## Rb2SrTaO3N [Pc]
a fit to the RPA's screening (on r2SCAN's bands) results
screening parameter μ: 1.37 Å⁻¹

## KAg23YNi7F48 [P-1]
r2SCAN+U results
shear modulus: 15 GPa
Young's modulus: 41 GPa